one Pt atom on free-standing monolayer 1H-MoSe2 with one Mo vacancy, at the transition state for passing through
functional: r²SCAN+rVV10
distance from the sheet's mid-plane: 0.00 angstrom
Bader charge on the Pt atom: -0.02 e
Hirshfeld spin population of Pt, N↑ − N↓: 0.00 μ_B
spin moment of the whole cell (N↑ − N↓): 0 μ_B
minimum Pt–Se separation: 2.44 angstrom
minimum Pt–Mo separation: 2.82 angstrom

single Rh atom on unsupported pristine monolayer hexagonal BN at 4% equibiaxial tensile strain, at the transition state for passing through
functional: r²SCAN+rVV10
distance from the sheet's mid-plane: 0.10 angstrom
Bader charge on the Rh atom: 0.01 e
Hirshfeld spin population of Rh, N↑ − N↓: 0.70 μ_B
spin moment of the whole cell (N↑ − N↓): 1 μ_B
minimum Rh–B separation: 1.88 angstrom
minimum Rh–N separation: 1.94 angstrom

one Ga atom on free-standing monolayer 1H-MoS2 with a 21.8° tilt boundary of pentagons and heptagons, with Mo-Mo bonds, at the transition state for passing through
functional: r²SCAN+rVV10
distance from the sheet's mid-plane: 1.92 angstrom
Bader charge on the Ga atom: 0.67 e
Hirshfeld spin population of Ga, N↑ − N↓: 0.26 μ_B
spin moment of the whole cell (N↑ − N↓): 1 μ_B
minimum Ga–S separation: 2.30 angstrom
minimum Ga–Mo separation: 2.66 angstrom

isolated copper atom on a free-standing hexagonal BN monolayer with a quadruple vacancy, formed by removing one N atom and the three atoms bonded to it, where it lands
functional: r²SCAN+rVV10
remark: this method missed its lab check
distance from the sheet's mid-plane: 0.10 angstrom